With HSE, we obtain for S substituting for P (site 1 of 2) in LiUFe4P4 in Cmmm (25% S) a density of electronic states g(E) within roughly 0.4 eV on either side of the Fermi level of 0.405 states/eV per atom.

Calculations on substitutional O on the As site (site 3 of 3) in InGa₅PAs₅ in P2, monoclinic (sublattice concentration 1/10) with MACE-MPA-0+D3(BJ) (machine-learned potential) yield a substitution energy E_sub of -1.48 eV.

Calculations on a (11-20) film of Ca2AgAuAs2 (about 9 Å thick, with Li for the outermost Ag) with GGA-PBEsol yield a mean nearest-neighbour distance of 2.629 Å, a z_max − z_min of the atomic positions of 7.185 Å and a distance from a substituent to the closest unsubstituted atom of the slab of 2.444 Å.

With GGA-PBEsol, we obtain for the (10-10) surface of Ca3RhGa3Ge2 in P-62m (11.9 Å film) an E_surf of 0.99 J m-2.

Calculations on the EuRhSi₃(100) surface in I4mm, tetragonal (4.2-Å-thick slab) with r²SCAN yield a magnetic moment of 1.37 μ_B/atom.

Calculations on WAs in Pnma, orthorhombic with r²SCAN yield a V/N of 16.4 Å³ per atom.

With LDA, we obtain for Tl₃SeF in P2₁/m, monoclinic (remark: doubtful: it includes the strain energy of another functional's geometry) a formation enthalpy of -0.80 eV/atom.

Calculations on Nb₄CoAs in P4/mcc, tetragonal with rMS-RPBEl (remark: doubtful: it includes the strain energy of another functional's geometry) yield a formation enthalpy of -0.35 eV/atom.